Calculated properties

diffusion of the Al self-interstitial along the coincidence interface of RuAl(110) with Ti(0001), matched at 10:18 surface cells, rotated by 5.3°, Ti strained by -2.2% and -4.2% by DFT (PBEsol) (remark: the same calculation in r2SCAN missed its lab check; an idealized interface; metastable, as the host can rebuild around the defect; a path might leave an antisite behind; may depend on the cell's width; the defect's lowest form includes an antisite, and might come apart) => minimum migration barrier over directions, relative to the bulk value 2.37 eV, migration barrier in the easiest direction minus the bulk's, plus the segregation energy -0.32 eV
Si-Ge bond breaking by F⁻(aq) in SiGe modeled as a Si(GeH3)(OH)2-GeH3 cluster, 4 further explicit waters, etchant at 1 mol/L, associative path by B3LYP-D4/C-PCM (remark: this method missed its lab check; ωB97M-V's barriers for Ge and SiGe are far above those from measured etch rates) => free energy difference at 25 °C between the two points that fix the ωB97M-V barrier (upper minus lower) 44.4 kJ/mol